bare amorphous HfO2, reaction Hf(HCOO)2* + HCOOH(g) → Hf(HCOO)3* + H* (on O) at a top Hf atom (originally bonded to 5 O), 1.19 nm² cell / RPBE//r2SCAN+rVV10 (remark: not checked against measurements; a state may be metastable; one patch of a glass that a learned potential made) / ligand uptake energy (negative = exothermic) -0.21 eV
fluorinated α-phase Al2O3(0001) with 10.2 F per square nanometre, reaction Al* + F* + H(Me2amd)(g) → Al(Me2amd)* + HF(g) (Me2amd = N,N'-dimethylacetamidinate) at a top Al atom (originally bonded to 3 F and 3 O), restructured surface, 1.37 nm² supercell / ωB97M-V//r2SCAN+rVV10 (remark: not checked against measurements; the starting site has a lower form; the surface has many rebuilt forms, and lower ones may exist) / ligand uptake energy (negative = exothermic) -1.30 eV